Compound & System & Theory & Remark & Initial-state Ti 2p binding energy shift due to the defect, for a single atom 3.2 Å from the defect centre [eV] & Initial-state O 1s binding energy shift due to the defect, for a single atom 3.4 Å from the defect centre [eV] & Defect-induced ΔEB(O 1s) (initial state, averaged over 2 atoms 3.5 Å from the defect center) [eV] \\
\hline
TiN(001)–amorphous HfO2–TiN(001) junction with O added at an areal density of 5.2 nm⁻² & interstitial F (2.5 Å into the amorphous HfO2 from the electrode's outer plane; nearest its centre are F at 0.0 Å, Hf at 2.1 Å and Hf at 2.1 Å) in a stack & PBEsol on r2SCAN geometries & atoms' shifts narrowly missed their lab check; one small model of the interface; the stack has a lower, rebuilt form; includes a wider rearrangement of the stack; atoms move off their sites & 0.12 & -0.04 & -0.01 \\